DFT results

IrF₃ (10-11) [R-3c]/AlGaN₂ (010) [Pmc2₁] [wurtzite (10-10)] stack by r2SCAN+rVV10 → ideal work of separation (W_sep) 1.53 J m-2, interface dipole 1.51 eV
strontium manganite (#221) by r2SCAN meta-GGA → Neel temperature 163 K, magnetic ordering temperature in the mean-field approximation 272 K, asymptotic Curie temperature -430 K, energy span of the magnon dispersion 45 meV, maximum magnon velocity 14 km s⁻¹; vs measured: Néel temperature 260 K (perovskite)
Ba₁₂CaAu₆ intermetallic (#204), 197Au nuclear gamma resonance (NGR) spectrum by r2SCAN meta-GGA → ΔE_Q(Au) 2.12 mm/s, principal component of the electric field gradient at the gold site 19.8 ×10²¹ V/m², Au-site field-gradient asymmetry parameter 0.21
Sc₄Ru₃Ir intermetallic (#139), 193Ir nuclear gamma resonance (NGR) spectrum by r2SCAN meta-GGA → ΔE_Q(Ir) 0.30 mm/s, principal component of the electric field gradient at the iridium site 1.95 ×10²¹ V/m², Ir-site field-gradient asymmetry parameter 0.00
Cu4HfS4 (I-42m) by r2SCAN meta-GGA → polaron-renormalized hole effective mass 2.7 m_e
rubidium (#229) by LAK → bulk modulus B 3 GPa; vs measured: bulk modulus 2.6 GPa (cubic, 298 K)
Zr₂Se (100) [Pnnm]/SiO₂ (001) [P4₃2₁2] stack by r2SCAN+rVV10 → shortest nearest-neighbour distance across the interface 1.95 Å, interface dipole -2.40 eV
W₃MoSe₆S₂ (#156), valence-band holes by r2SCAN+SOC (remark: The undoped crystal's own electrons and holes change the coefficient by 10 μV/K or more up to 10¹⁸ per cm³ at 600 K and up to 10¹⁹ at 900 K, and the second set's often at heavier doping and lower temperature too. Those values, of which some even have their sign reversed, hang on the gap, and on giving electrons and holes the same relaxation time. r2SCAN usually makes a gap too narrow. HSE06 gives these bands a gap of 0.78 eV) → maximum power factor divided by relaxation time at room temperature 6.5 ×10¹⁰ W/(m K² s), maximum power factor divided by relaxation time at 600 K 14 ×10¹⁰ W/(m K² s), maximum power factor divided by relaxation time at 900 K 24 ×10¹⁰ W/(m K² s)
rhombohedral dysprosium oxyfluoride, F_O center, Δμ at the growth limit of lowest defect ΔH_f by r2SCAN with HSE06 band edges → midgap formation energy -1.52 eV
Ba4Rh2In3 (C2/m) by r2SCAN meta-GGA → principal component of the electric field gradient at the rhodium site 9.52 ×10²¹ V/m², Rh-site field-gradient asymmetry parameter 0.61
CaYPtAu intermetallic (#38), 197Au nuclear gamma resonance (NGR) spectrum by r2SCAN meta-GGA → ΔE_Q(Au) 1.68 mm/s, principal component of the electric field gradient at the gold site 15.2 ×10²¹ V/m², Au-site field-gradient asymmetry parameter 0.49
Bi6SiTe10 (R-3m) by r2SCAN+rVV10 (remark: has imaginary modes; without LO-TO splitting) → highest optical phonon frequency at Γ 221 1/cm